First-principles data

| formula | symmetry | system | theory | remark | isotropic component of the aluminum-27 hyperfine interaction [MHz] | ²⁷Al dipolar hyperfine coupling b (A_∥ = a_iso + 2b) [MHz] |
|---|---|---|---|---|---|---|
| wurtzite AlN | P63mc | Zr on Al's site next to a vacancy of Al, charge 0, spin 1, about Cs symmetry, nucleus: Al with 4 N at 1.87 to 1.89 Å, 1.89 Å from the atom with the most spin, mean of 2 alike | r2SCAN on HSE06 geometries | the isotropic part lacks core polarization | -13.3 | 0.55 |
| sapphire (aluminium oxide) | - | Pd replacing Al, charge -1, spin 1, about C3 symmetry, nucleus: Al with 6 O at 1.89 to 1.95 Å, 2.68 Å from the atom with the most spin | hybrid DFT (HSE06) | the isotropic part lacks core polarization | -3.10 | 0.71 |